Calculated properties

DFT (r2SCAN) predicts that LaYCo10 intermetallic (P6/mmm, #191) has a largest atom-resolved magnetic moment of 1.88 Bohr magnetons, a spontaneous magnetization of 1.08 T and an abs((N_↑ − N_↓)/(N_↑ + N_↓)) at E_F of 64 %.

r2SCAN+U predicts that FeV2O7 (C2/c) has a largest atom-resolved magnetic moment of 3.32 Bohr magnetons, a spontaneous magnetization of 0.00 T and an energy by which FM order is favored over the best competing order of -17 meV per magnetic atom.

r2SCAN+U predicts that CdFeF4 (I41/amd) has a largest atom-resolved magnetic moment of 3.34 Bohr magnetons, a spontaneous magnetization of 0.00 T and an energy by which FM order is favored over the best competing order of -3 meV per magnetic atom.

r2SCAN+U predicts that AgCoO8S2 (P-1, #2) has a largest atom-resolved magnetic moment of 2.64 Bohr magnetons and a spontaneous magnetization of 0.00 T.

r2SCAN+U predicts that cesium iron titanium oxide (CsFeTiO4) (Pna2_1, #33) has a largest atom-resolved magnetic moment of 3.77 Bohr magnetons, a spontaneous magnetization of 0.00 T and an energy by which FM order is favored over the best competing order of -10 meV per magnetic atom.

r2SCAN+rVV10 gives osmium fluoride (OsF4) (Fdd2, #43) (remark: the magnetic order is undecided) a largest atom-resolved magnetic moment of 0.92 Bohr magnetons, a spontaneous magnetization of 0.37 T and an energy by which FM order is favored over the best competing order of 0.0 meV per magnetic atom.

DFT (r2SCAN) gives manganese zirconium nitride (MnZr3N4) (Pm-3m, #221) a largest atom-resolved magnetic moment of 4.00 Bohr magnetons, a spontaneous magnetization of 0.00 T, an abs((N_↑ − N_↓)/(N_↑ + N_↓)) at E_F of 0.0 % and an energy by which FM order is favored over the best competing order of -8.7 meV per magnetic atom.

r2SCAN+U predicts that potassium nickel palladium fluoride (K2NiPdF6) (Fm-3m, #225) has a largest atom-resolved magnetic moment of 1.68 Bohr magnetons and a spontaneous magnetization of 0.00 T.

DFT (r2SCAN) gives GdPd2Au2 intermetallic (Cmmm, #65) a largest atom-resolved magnetic moment of 7.02 Bohr magnetons, a spontaneous magnetization of 0.00 T, an abs((N_↑ − N_↓)/(N_↑ + N_↓)) at E_F of 0.0 % and an energy by which FM order is favored over the best competing order of -5 meV per magnetic atom.

r2SCAN+rVV10 gives K2NiBr6 (Fm-3m) a largest atom-resolved magnetic moment of 1.59 Bohr magnetons and a spontaneous magnetization of 0.18 T.

r2SCAN+rVV10 predicts that cobalt sulfide (CoS) (P4/nmm, #129) has a largest atom-resolved magnetic moment of 0.54 Bohr magnetons, a spontaneous magnetization of 0.20 T, an abs((N_↑ − N_↓)/(N_↑ + N_↓)) at E_F of 40 % and an energy by which FM order is favored over the best competing order of 0.4 meV per magnetic atom.

DFT (r2SCAN) gives potassium barium iridium oxide (K3BaIrO5) (P1, #1) a largest atom-resolved magnetic moment of 0.82 Bohr magnetons, a spontaneous magnetization of 0.00 T and an energy by which FM order is favored over the best competing order of -4 meV per magnetic atom.